An added Si atom (bonded to 4 Si at 2.18 to 2.21 Å; 0.4 Å into the 4H-SiC from the interface at the C face (000-1) of 4H-SiC) at Si on C's site (charge 0; 0.4 Å into the 4H-SiC from the interface at the C face (000-1) of 4H-SiC) in a stack of SiO2 on the polar faces of 4H-SiC was studied in PBEsol ΔSCF on HSE06 geometries (remark: atoms' shifts narrowly missed their lab check; one small model of the interface; the frozen core made Si's shifts 12% too large in test molecules), where its Si 2p XPS chemical shift from the mean binding energy in the defect-free 4H-SiC interior equals -2.34 eV, its initial-state component of the Si 2p binding-energy shift, referenced to the average peak position inside pristine 4H-SiC equals -2.20 eV and its final-state contribution to the Si 2p core-level shift relative to the mean line inside defect-free 4H-SiC equals -0.14 eV.
A Si atom (bonded to 1 O at 1.61 Å and 3 Si at 2.32 to 2.33 Å; bonded to the added O; 5.6 Å into the Si from the Si/SiO2 interface at the channel's upper face) at interstitial O (charge 0; 6.5 Å into the Si from the Si/SiO2 interface at the channel's upper face) in a stack of HfO2/SiO2 bilayer on (001) silicon was studied in r2SCAN ΔSCF on HSE06 geometries (remark: atoms' shifts narrowly missed their lab check; one small model of the interface; the frozen core made Si's shifts 12% too large in test molecules), where its Si 2p binding energy shift with respect to the average in the interior of defect-free silicon equals 0.57 eV.
A Si atom (bonded to 3 O at 1.61 to 1.63 Å and 1 Si at 2.32 Å; bonded to the added O; 1.3 Å into the amorphous SiO2 from the interface) at a Si dangling bond (backed by two O and one Si) with added OH (charge 0; 1.6 Å into the amorphous SiO2 from the interface) in a stack of SiO2 on (110)-oriented Si was studied in HSE06 ΔSCF (remark: atoms' shifts narrowly missed their lab check; one small model of the interface; the frozen core made Si's shifts 12% too large in test molecules), where its Si 2p BE shift vs. the same atom without the defect equals 0.40 eV.
A Si atom (bonded to 3 Si at 2.33 to 2.35 Å and 1 Ge at 2.39 Å; 3.2 Å from the defect's centre; 6.3 Å into the Si0.5Ge0.5 from the interface) at interstitial H (charge +1; 8.3 Å into the Si0.5Ge0.5 from the interface) in a stack of coherent Si0.5Ge0.5/Si(001) heterostructure with Si0.5Ge0.5 strained to the substrate was studied in PBEsol ΔSCF on HSE06 geometries (remark: atoms' shifts narrowly missed their lab check; one small model of the interface; the frozen core made Si's shifts 12% too large in test molecules), where its Si 2p XPS peak shift towards higher binding energy from the mean peak position inside defect-free Si0.5Ge0.5 equals 0.26 eV, its silicon 2p chemical shift excluding final-state screening, referred to the average photoemission line inside the Si0.5Ge0.5 without the defect equals 0.24 eV and its screening contribution to the Si 2p core-level shift, referenced to the average inside the Si0.5Ge0.5 without the defect equals 0.02 eV.